{"formula": "ZnInGaSe₃Te", "sg": "P1", "xc": "r²SCAN", "mean atomic volume [Å³/atom]": 27.8}
{"formula": "ordered Mg₀.₅Cd₀.₅Te", "sg": "P4̄m2", "xc": "GGA-PBEsol", "mean atomic volume [Å³/atom]": 33.8}